Computed values

ordered Sn0.2Si0.8 in C2, No. 5
functional: r²SCAN
remark: doubtful: it includes the strain energy of another functional's geometry
formation energy: 0.1 eV/atom

Rh2SnV (100) in I4/mmm, No. 139, slab thickness = 8.0 Å
functional: PBEsol
average nearest-neighbor distance ⟨d_NN⟩: 2.618 angstrom
slab thickness between the outermost nuclei: 6.583 angstrom
shortest interatomic distance d_min: 2.508 angstrom